Si4B30As4P [P-1], (001) surface / r2SCAN+rVV10 / surface formation energy 1.7 J m⁻²
Ca₂BiMnTe₄ (121) surface [Imma] / r2SCAN / surface formation energy 0.4 J m⁻²
Tl₈Al₆Si₆O₂₄ClF (111) surface [P23] / r2SCAN / surface formation energy 1.0 J m⁻²
Ga₄NbO₈ (201̄) surface [C2/m] / r2SCAN / surface formation energy 1.0 J m⁻²
ErMg2SeS2 [P-3m1], (10-11) surface / r2SCAN / surface formation energy 0.6 J m⁻²
Pt₃Pb₂Sb (110) surface [Cmcm] / r2SCAN / surface formation energy 0.8 J m⁻²
Po₂Te₃ (101̄0) surface [P3₁21] / r2SCAN+rVV10 / surface formation energy 0.3 J m⁻²
GeSbSe3 [R-3], (0001) surface / r2SCAN+rVV10 / surface formation energy 0.1 J m⁻²
Y₄Zr₃O₁₂ (111) surface [P1̄] / r2SCAN / surface formation energy 1.0 J m⁻²
Cu2In2Te3S [C2], (001) surface / r2SCAN+rVV10 / surface formation energy 0.6 J m⁻²
AgTe₃ (112̄6) surface [R3̄m] / r2SCAN+rVV10 / surface formation energy 0.3 J m⁻²
MnS (202̄3) surface [P6₃/mmc] / r2SCAN / surface formation energy 0.7 J m⁻²
MgPtO₃ (112̄) surface [P2₁/c] / r2SCAN / surface formation energy 1.8 J m⁻²
Ta₄WGa₃C (213̄0) surface [P6₃22] / r2SCAN / surface formation energy 2.4 J m⁻²
BaSr₂Ca₂Ge₂N₆ (111̄) surface [C2/m] / r2SCAN / surface formation energy 1.0 J m⁻²
MgVO₂ (001) surface [P4mm] / r2SCAN+U / surface formation energy 1.3 J m⁻²
FeCrO₃ (112̄0) surface [R3c] / r2SCAN+U / surface formation energy 1.8 J m⁻²
Li₅AgIn₄Al₂Te₁₂ (103) surface [I4̄] / r2SCAN / surface formation energy 0.4 J m⁻²
CaNd3Sc4Te8 [P63mc], (10-12) surface / r2SCAN / surface formation energy 0.7 J m⁻²
fluorite-type PtSn₂ (211) surface [Fm3̄m] / r2SCAN / surface formation energy 0.7 J m⁻²
BONH₂ (021) surface [P2₁/m] / r2SCAN+rVV10 (remark: perhaps lowered by a distortion) / surface formation energy 0.1 J m⁻²
WRu [P4/mmm], (100) surface / r2SCAN / surface formation energy 3.0 J m⁻²
ZnB2Se4 [I-42m], (100) surface / r2SCAN+rVV10 / surface formation energy 0.4 J m⁻²
PdPt₄S₅ (131) surface [Cccm] / r2SCAN / surface formation energy 1.0 J m⁻²
Ga₃OCl₅ (011̄) surface [P1̄] / r2SCAN+rVV10 (remark: perhaps lowered by a distortion) / surface formation energy 0.2 J m⁻²
CaMgSn₂O₆ (101̄7) surface [R3] / r2SCAN / surface formation energy 1.1 J m⁻²
TmScO₃ (101̄1) surface [R3̄] / r2SCAN / surface formation energy 1.6 J m⁻²
Bi₂MnTiO₆ (010) surface [P1] / r2SCAN+U (remark: perhaps lowered by a distortion) / surface formation energy 0.7 J m⁻²
Nb₁₃Ge₃ (211) surface [Fm3̄] / r2SCAN / surface formation energy 2.3 J m⁻²
Te₇Se₂ (010) surface [P2/c] / r2SCAN / surface formation energy 0.1 J m⁻²
ScAl₇P₈ (201) surface [P4̄m2] / r2SCAN (remark: may be polar) / surface formation energy 1.1 J m⁻²
Sn2SbAs3 [Immm], (010) surface / LDA / surface formation energy 0.5 J m⁻²